Calculated properties

At the ωB97X-D3(BJ) level, the transition state for the gas-phase protolysis reaction ReCl5 + N2H4 → Re(NH2NH)Cl4 + HCl (triplet path) shows an interatomic distance R(H-Cl) of the incipient bond of 1.52 Å and a forming-bond H-Cl Mayer BO of 0.56.

At the ωB97X-D3(BJ) level, the transition state of the gas-phase protolysis SiH2Cl2 + CH3CH2OH → SiH2ClOCH2CH3 + HCl (singlet path) shows an interatomic distance R(H-Cl) of the incipient bond of 1.72 Å and a forming-bond H-Cl Mayer BO of 0.38.

At the ωB97X-D3(BJ) level, the reactant complex of the gas-phase protolysis Ti(N(CH3)2)2Cl2 + CH3OH → Ti(N(CH3)2)2(CH3O)Cl + HCl (singlet) shows a H–Cl distance (bond formed in the reaction) of 2.57 Å and a MBO(H–Cl) for the bond formed during the reaction of 0.03.